{"compound": "strontium bismuth oxide Sr₅Bi₂O₂", "space_group": "P4/mmm, No. 123", "system": "Na at the Sr position (14-fold site), sublattice concentration 1/20", "method": "PBEsol+D3", "substitution energy E_sub [eV]": 2.05}
{"compound": "2H-YCuO₂", "system": "Re at the Y position, sublattice concentration 1/8", "method": "DFT-PBEsol", "substitution energy E_sub [eV]": 8.59}